Calculated properties

Q: What does PET-OMAD-S (machine-learned potential) give for AlGaInN3 [Cm] ([001], [010] shear strain component = +3.38%)?
A: The energy relative to the unstrained cell is 3.869 meV/atom and the shear stress is 2.956 GPa.

Task: estimate the SevenNet-l3i5 (machine-learned potential) result for ZrVN2 [P-3m1] (-4.5% biaxial strain in the (0001) plane).
Answer: energy relative to the unstrained cell 65.32 meV/atom and mean in-plane stress, positive in tension -22.61 GPa

Q: What does LDA give for Ge2Si3Sn [P3m1] (uniaxial strain ε = +0.75% along [1-100])?
A: The energy relative to the unstrained cell is 0.258 meV/atom and the uniaxial stress, positive in tension is 0.752 GPa.

Q: What does SevenNet-l3i5 (machine-learned potential) give for As4Fe [C2/c] ((100) plane strained biaxially by +4.5%, remaining dimensions unchanged)?
A: The energy relative to the unstrained cell is 48.51 meV/atom and the mean in-plane stress, positive in tension is 8.164 GPa.